Simulation summary

4-atom ruthenium nucleus on α-cristobalite SiO$_{2}$(101) bearing 4.9 single (non-geminal) silanols per nm² (adsorption only, no surface reaction) was studied in HSE06+D3(BJ)//r2SCAN+rVV10 (remark: the same calculation in r2SCAN+rVV10 missed its lab check; rests on an intact structure that is metastable against reacting with the surface; the flat form isn't level), where its energy of the heaped or upright form less the flat-lying form equals -0.36 eV.

Ru_6 on TiN(111) whose next N layer is fully replaced by O (adsorption only, no surface reaction) was studied in DFT (PBEsol) (remark: the same calculation in r2SCAN+rVV10 missed its lab check; an idealized termination), where its energy of the heaped or upright form less the flat-lying form equals -2.62 eV.

Within DFT (PBEsol), a 4-atom Mn cluster on monolayer WS2 (unreacted with the surface) (remark: the same calculation in r2SCAN+rVV10 missed its lab check) is found to have an energy of the heaped or upright form less the flat-lying form of -0.03 eV.

Nb cluster with 5 atoms on Ru(0001) (adsorption only, no surface reaction) was studied in RPBE (remark: the same calculation in r2SCAN+rVV10 missed its lab check), where its energy of the heaped or upright form less the flat-lying form equals 1.37 eV.

Within r2SCAN+rVV10, a supported Mo_6 cluster on a graphene sheet (adsorption only, no surface reaction) (remark: this method missed its lab check; the program warned about an electronic state) is found to have an energy of the heaped or upright form less the flat-lying form of -2.16 eV.

In_3 cluster on monolayer MoS$_{2}$ (adsorption only, no surface reaction) was studied in rev-vdW-DF2 (remark: the same calculation in r2SCAN+rVV10 missed its lab check; the heaped form may be barely stable, or a saddle), where its energy of the heaped or upright form less the flat-lying form equals 0.53 eV.

Within r2SCAN+rVV10, a cluster of 4 Ta atoms on adsorbate-free Si(100) in the p(2×2) buckled-dimer reconstruction (adsorption only, no surface reaction) (remark: this method missed its lab check; an atom lies within the surface; may include a change of the surface itself; the flat form isn't level) is found to have an energy of the heaped or upright form less the flat-lying form of 2.02 eV.

Within HSE06+D3(BJ)//r2SCAN+rVV10, Nb_4 cluster on monolayer WSe$_{2}$ (adsorption only, no surface reaction) (remark: the same calculation in r2SCAN+rVV10 missed its lab check) is found to have an energy of the heaped or upright form less the flat-lying form of -0.31 eV.